Computed values

compound  space group  system  theory  remark  result
hydroxylated anatase TiO2(001), with 4.7 terminal OH per nm²  -  N atom (bonded to 2 C and Si, and to Ti of the surface) of intact adsorbed SiMe3(NMe2), coverage 0.78 per nm²  PBEsol ΔSCF on r²SCAN+rVV10 geometries  not checked against measurements; the real surface's full reconstruction is left out; at best metastable, as a reacted form is lower  N 1s core-level shift (CLS) from the N site with 2 C and one Si as nearest neighbors in an isolated DMATMS molecule 0.32 eV
RuCp2 adsorbed on chlorinated monoclinic HfO2(-111), with 2.3 terminal Cl and 6.9 bridging Cl per nm²  -  coverage 0.76 per nm², intact  ωB97M-V//r²SCAN+rVV10  not checked against measurements  E<sub>slab</sub>+ads − E<sub>slab</sub> − E<sub>ads</sub>,free -0.57 eV
InGaZnO4  P2/m  Al on Zn's site next to Li on Zn's site, Ga and Zn ordered in rows, charge 0  DFT (r2SCAN)  -  net Bader charge of one oxygen atom located 3.3 Å from the center of the defect, for the higher-valued of 2 kinds of site there -1.30 e; mean QTAIM charge q(Zn) of 2 atoms 3.6 Å from the centre of the defect 1.33 e; mean QTAIM charge q(O) of 2 atoms 4.2 Å from the centre of the defect -1.30 e; Q_Zn (Bader, single atom at r = 4.9 Å from the defect centre) 1.33 e
Ru thermal ALD on Ru(0001) with Ru(Me-amd)2(CO)<sub>2</sub> as the precursor and B<sub>2</sub>H<sub>6</sub> as the co-reactant  -  doses: 10 Pa for 2 s then 100 Pa for 10 s, with 5 s purges, Me-amd: N,N'-dimethylacetamidinate  a mean-field microkinetic model on optB88-vdW//rev-vdW-DF2 (worse than guessing on published processes)  this model missed its lab check; the model has no sink for the precursor's carbon, so any that stays limits growth; no growth of Ru, with solid B favoured; that may be false, as this functional puts deposition too far uphill  net growth per cycle of ruthenium at a deposition temperature of 200 °C 0.00 atoms/nm²; net growth per cycle of ruthenium at a deposition temperature of 300 °C 0.00 atoms/nm²; net growth per cycle of ruthenium at a deposition temperature of 400 °C 0.00 atoms/nm²
the gas-phase dissociative ionization e⁻ + Ge(allyl)2 → Ge(allyl)⁺ + allyl + 2 e⁻  -  -  ωB97M-V//ωB97X-D3(BJ)  not checked against measurements  thermodynamic threshold (T = 0 K) 8.57 eV
cubic Cu  Fm-3m, no. 225  free-standing 0.21 nm thick (111) film, thickness 1 ML, temperature 300 K, current direction [1-21]  DFT (r2SCAN)  not checked against measurements  ballistic conductance normalised to width 3.27 G₀/nm; ballistic conductance per unit area 1.23 ×10¹⁵ S/m²; area-normalized ballistic conductance relative to bulk 1.09; (σ/τ)/(σ/τ)_bulk at equal constant τ 1.28
p(2×2) asymmetric-dimer model of clean Si(100)  -  one impact of a neutral 50 eV Ar atom, incident along the normal, aimed at a point 0.1 Å from the middle of the widest gap between the top atoms, on a line that passes 2.00 Å from Si 1.4 Å below the top and 0.10 Å from Si 2.7 Å below the top, slab at 0 K, depths below the host's highest atom, negative above it  r²SCAN molecular dynamics  one trajectory, not a mean  E<sub>kin</sub> of the projectile at 0.8 fs 50.03 eV; E<sub>kin</sub> of the projectile at 5 fs 49.98 eV; E<sub>kin</sub> of the projectile at 9.2 fs 49.68 eV; E<sub>kin</sub> of the projectile at 13.4 fs 48.51 eV; E<sub>kin</sub> of the projectile at 17.7 fs 44.85 eV; E<sub>kin</sub> of the projectile at 22.3 fs 36.45 eV
amorphous SiO<sub>2</sub> surface with an OH density of 4.1 nm⁻²  -  reaction [C4H7O2]* + Hf(NMe2)4 → NMe2* + [C4H7O2]Hf(NMe2)3 (Hf(NMe2)4 = tetrakis(dimethylamido)hafnium) at a full inhibitor layer of butanoic acid (bound by nPrCOOH + OH* → C4H7O2* + H2O; 3.4 per nm²), less one molecule per cell,, surface cell area 1.45 nm², p = 10 Pa  transition-state theory on HSE06-D3(BJ)//r²SCAN+rVV10  not checked against measurements; a higher saddle may lie on the way; an unconfirmed saddle; one patch of a glass that a learned potential made; the by-product is still bonded; the slab has a lower form; with estimated vibrations  log10 of net reaction events per site per second at 150 °C, disregarding competing reactions -11.3; log10 of net reaction events per site per second at 250 °C, disregarding competing reactions -10.2; log10 of net reaction events per site per second at 350 °C, disregarding competing reactions -9.4